DFT results

1. 2H-MoS2 (P63/mmc) with 12.5% of the Mo atoms replaced by Re (2.3×10²¹ cm⁻³), bulk layered crystal, periodic array of neutral dopants, at the undoped r2SCAN+rVV10 lattice, site symmetry -6m2: r2SCAN+rVV10 (remark: not checked against measurements) average distance from Re to its nearest neighbors 2.386 Å, distance of Re from the ideal lattice position 0.00 Å, mean radius R1 of the replaced atom's first coordination shell in the dopant-free host 2.405 Å